compound  space group  system  functional  remark  computed band gap [eV]  experiment
tantalum tungsten vanadium phosphide TaWV2P4  Fmm2  -  HSE  -  0.00  -
Sc2GeTe4  C2/m  -  LC-ωPBE  -  4.43  -
ordered In0.5Ga0.5Sb0.75As0.25  P3m1  biaxially strained by -3% in the (0001) plane  r2SCAN+rVV10  -  0.00  -
ZrSi2C3  Imm2  under biaxial strain of -3.6% in the (100) plane, other dimensions fixed  HSE  -  0.88  -
CsK2AsO4  I-42m  at 2.5 GPa  LDA  -  3.93  -
Al5PBi2Sb2  R3m  under biaxial strain of +1.6% in the (0001) plane, other dimensions fixed  r²SCAN  doubtful: the gap is so narrow that the bands may be crossed or inverted  0.12  -
Hf2CSn MAX phase  -  sheared by +4.5% between the [1-100] and [0001] axes  GGA-PBEsol  -  0.00  -
LaLiSTe  P3m1  -  LDA+SOC  -  1.83  -
BSe  R-3m  -  evGW0@r2SCAN  doubtful: the cell may not be fully relaxed  2.95  -
CO2  P42/mnm  under 4 GPa pressure  TPSSh  -  8.05  -
AlWSeS3  Amm2  -  SOGGA  -  0.00  -
Sc3Cd3As3Se2S  Cm  -  HSE  -  2.39  -
Co3Fe3Ti2TaSi3  Imm2  -  r²SCAN  -  0.00  -
AlGa2PAs2  I-4m2  +3% uniaxial strain along [100]  TPSSh  -  1.75  -
tantalum ruthenium silicide TaRuSi  Cmcm  -  r2SCAN+rVV10  -  0.00  TaRuSi (oI36, Ima2): band gap = 0 eV (a metal, no gap)
ordered HgS0.25Se0.25Te0.5  P3m1  -  M08-HX  -  1.84  -